When Rh6Pt (space group C2/m) (+0.8% [010] uniaxial strain) is calculated with r²SCAN, the mean density of states in a window of roughly ±0.2 eV centred on E_F is 1.354 states/eV per atom, the E(ε) − E(0) is 0.860 meV per atom and the uniaxial stress (+ tensile, − compressive) is 2.415 GPa.
When ZrMo2S8 (space group C2/m) is calculated with HLE17, the mean density of states in a window of roughly ±0.4 eV centred on E_F is 0.214 states/eV per atom.